Calculated properties

At the PBEsol level, In3AlP4 (R3m) shows a density of 4.269 g/cm³, a mean distance to the nearest neighbour of 2.472 Å, a lattice constant a of 4.083 Å, a lattice constant c of 40.03 Å and a mean distance from the P site to its first shell of neighbours of 2.498 Å.